First-principles data

DFT (r2SCAN) gives orthorhombic Y<sub>4</sub>Au<sub>6</sub>SiGe in No. 42 a mean Si–neighbor distance (3 nearest neighbors) of 2.464 Å.

DFT (r2SCAN) predicts that orthorhombic LaPdSiGe in No. 38 has a mean Si–neighbor distance (3 nearest neighbors) of 2.484 Å.

DFT (PBEsol) gives monoclinic Hf<sub>4</sub>Ni<sub>4</sub>Si<sub>5</sub>Ge<sub>3</sub> in No. 8 a mean Si–neighbor distance (3 nearest neighbors) of 2.283 Å and a mean Ge–neighbor distance (3 nearest neighbors) of 2.314 Å.